| crystal | space group | method | volume [Å³/atom] |
|---|---|---|---|
| ScZr3Ru4 | Pmm2, orthorhombic | DFT-r2SCAN | 17.6 |